hybrid DFT (HSE06) run on Hf0.5Zr0.5O2/SiO2 on Si(001), Si atom (bonded to 4 O at 1.60 to 1.68 Å; 3.9 Å from the defect's centre; 2.6 Å into the amorphous SiO2 from the SiO2/Hf0.5Zr0.5O2 interface nearest the channel's lower face) at interstitial H (charge +1; 2.8 Å into the amorphous SiO2 from the SiO2/Hf0.5Zr0.5O2 interface nearest the channel's lower face) in a stack (remark: one small model of the interface) finished: q_Si (IAO, ground state) = 1.83 e
hybrid DFT (HSE06) run on HfSiO4 on Si(001), Si atom (bonded to 1 O at 1.65 Å and 2 Si at 2.32 to 2.33 Å; 0.0 Å from the defect's centre; 0.6 Å into the Si from the interface) at a Si dangling bond (backed by two Si and one O) (charge 0; spin moment 1 μB; 0.6 Å into the Si from the interface) in a stack (remark: one small model of the interface) finished: q_Si (IAO, ground state) = 0.51 e
hybrid DFT (HSE06) run on orthorhombic Hf0.5Zr0.5O2(100) on amorphous SiO2, Si atom (bonded to 4 O at 1.58 to 1.69 Å; 3.2 Å from the defect's centre; 1.0 Å into the amorphous SiO2 from the interface) at an O vacancy with added Cl (charge +3; 0.5 Å into the amorphous SiO2 from the interface) in a stack (remark: one small model of the interface; the alloy is an ordered stand-in) finished: q_Si (IAO, ground state) = 1.76 e
hybrid DFT (HSE06) run on Si3N4/Si(001), Si atom (bonded to 4 Si at 2.35 to 2.42 Å; 2.3 Å from the defect's centre; 7.8 Å into the Si from the other interface) at a Si vacancy (charge -1; spin moment 1 μB; 9.3 Å into the Si from the interface) in a stack (remark: one small model of the interface) finished: q_Si (IAO, ground state) = -0.01 e
hybrid DFT (HSE06) run on SiO2/Si0.75Ge0.25(001) stack with the Si0.75Ge0.25 coherently strained to silicon, Si atom (bonded to 4 O at 1.61 to 1.63 Å; 5.2 Å from the defect's centre; 1.4 Å into the amorphous SiO2 from the interface) at interstitial H (charge 0; spin moment 1 μB; 0.9 Å into the amorphous SiO2 from the interface) in a stack (remark: one small model of the interface; the alloy is an ordered stand-in) finished: q_Si (IAO, ground state) = 1.83 e
hybrid DFT (HSE06) run on heteroepitaxial Si0.75Ge0.25 on Si(001) constrained to the substrate's in-plane lattice constant, Si atom (bonded to 3 Si at 2.35 to 2.49 Å; 2.1 Å from the defect's centre; 7.5 Å into the Si0.75Ge0.25 from the other interface) at a Si vacancy (charge 0; 7.6 Å into the Si0.75Ge0.25 from the interface) in a stack (remark: one small model of the interface) finished: q_Si (IAO, ground state) = -0.03 e
hybrid DFT (HSE06) run on SiO2/Si(110), Si atom (bonded to 3 Si at 2.36 to 2.51 Å; 2.1 Å from the defect's centre; 8.9 Å into the Si from the interface) at a Si vacancy (charge 0; 8.6 Å into the Si from the interface) in a stack (remark: one small model of the interface) finished: q_Si (IAO, ground state) = -0.02 e
hybrid DFT (HSE06) run on nitrided SiO2 on the polar faces of 4H-SiC, Si atom (bonded to 1 H at 1.48 Å and 3 C at 1.87 to 1.88 Å; bonded to the added H; 0.8 Å into the 4H-SiC from the interface at the Si face (0001) of 4H-SiC) at interstitial H (charge -1; 0.7 Å into the amorphous SiO2 from the interface at the Si face (0001) of 4H-SiC) in a stack (remark: one small model of the interface) finished: q_Si (IAO, ground state) = 0.91 e